Computed values

K1 Mn1 P1 (P4/nmm, no. 129) by DFT-r2SCAN (remark: without LO-TO splitting) -> top zone-centre optical mode 292 cm-1
Cu1 Mg1 O2 (Cmme, no. 67) by DFT-r2SCAN (remark: without LO-TO splitting) -> top zone-centre optical mode 560 cm-1
PdIrF6 (R-3) by DFT-r2SCAN (remark: without LO-TO splitting) -> top zone-centre optical mode 582 cm-1
VSbO4 (Pnna) by DFT-r2SCAN (remark: has imaginary modes; without LO-TO splitting) -> top zone-centre optical mode 951 cm-1